Computed values

Calculations on SrCuIn3 (I4mm) with PBEsol yield a phonon-limited resistivity at 300 K of 12.2 μΩ cm.
Calculations on NaAuC2 (C2/m, #12) with AFQMC yield a cohesive energy of 4.714 eV/atom.
Calculations on Mg2Pb3S5 (R-3m, #166) (uniaxial strain ε = +2% along [1-100]) with LDA yield a volume of 21.8 Å³/atom.
With N12, we obtain for AgAlSiS4 (I-4) (+1% biaxial strain in the (001) plane) (remark: without LO-TO splitting) a top optical phonon of 532 cm-1.